First-principles data

Task: estimate the HSE06 result for PbNaP3O9 in #2.
Answer: calculated smallest direct gap 6.22 eV, calculated band-gap energy (incl. SOC) 5.62 eV and calculated smallest same-k valence-to-conduction gap with SOC 5.68 eV

Task: estimate the r2SCAN result for CuCaN in #15.
Answer: calculated smallest direct gap 0.75 eV

Q: What does HSE06 give for NaPa2UO8 in F222?
A: The calculated smallest direct gap is 3.16 eV.

Q: What does r2SCAN give for Be2CeKH8 in #166?
A: The calculated smallest direct gap is 0.90 eV.

Q: What does HSE06 give for RePmCaN4 in #11 (remark: 4f levels left out)?
A: The calculated smallest direct gap is 3.22 eV, the calculated band-gap energy (incl. SOC) is 3.03 eV and the calculated smallest same-k valence-to-conduction gap with SOC is 3.20 eV.

Q: What does r²SCAN+U give for K2Fe2O9As2 in #62?
A: The calculated smallest direct gap is 1.95 eV.

Task: estimate the GW (G₀W₀@r²SCAN) result for SnMgSb2 in #122.
Answer: calculated smallest direct gap 1.13 eV, quasiparticle weight at the valence band maximum 0.75, renormalisation factor Z at the conduction-band minimum 0.77, calculated band-gap energy (incl. SOC) 0.95 eV and calculated smallest same-k valence-to-conduction gap with SOC 0.95 eV

Task: estimate the HSE06 result for TiTl2I2Br4 in #139.
Answer: calculated smallest direct gap 2.09 eV, calculated band-gap energy (incl. SOC) 1.87 eV and calculated smallest same-k valence-to-conduction gap with SOC 2.06 eV

Q: What does HSE06 give for TiIBr in #31?
A: The calculated smallest direct gap is 2.75 eV and the calculated band-gap energy (incl. SOC) is 2.53 eV.

Task: estimate the HSE06 result for C18H12Br2N2Pd in #2.
Answer: calculated smallest direct gap 2.55 eV and calculated band-gap energy (incl. SOC) 2.47 eV

Q: What does HSE06 give for TiK2O2Se in #15?
A: The calculated smallest direct gap is 3.46 eV and the calculated band-gap energy (incl. SOC) is 3.29 eV.

Task: estimate the HSE06 result for Ga3InTe4 in #186.
Answer: calculated smallest direct gap 1.19 eV, calculated band-gap energy (incl. SOC) 0.80 eV and calculated smallest same-k valence-to-conduction gap with SOC 1.08 eV

In experiments on Ca3N2 (α, anti-bixbyite, Ia-3), the band gap is 1.55 eV.
Task: estimate the HSE06 result for calcium nitride (Ca3N2) in #60.
Answer: calculated smallest direct gap 2.31 eV and calculated band-gap energy (incl. SOC) 2.26 eV

Q: What does HSE06 give for Au2B2SeS3 in #5?
A: The calculated smallest direct gap is 2.45 eV, the calculated band-gap energy (incl. SOC) is 2.10 eV and the calculated smallest same-k valence-to-conduction gap with SOC is 2.36 eV.

Task: estimate the HSE06 result for RhPd2Cs2S4 in #69.
Answer: calculated smallest direct gap 1.46 eV

Task: estimate the HSE06 result for GeP2Se6 in #146.
Answer: calculated smallest direct gap 1.17 eV and calculated band-gap energy (incl. SOC) 1.00 eV